DFT results

formula	symmetry	method	result	experiment
NaCl-type KH	-	vdW-DF2	lattice parameter a 5.662 Å	a = 5.7 Å (B1)
LuAu2	I4/mmm	optB88-vdW	lattice parameter a 3.677 Å; cell parameter along the c axis 8.954 Å	a = 3.623, c = 8.875 Å (MoSi2 type)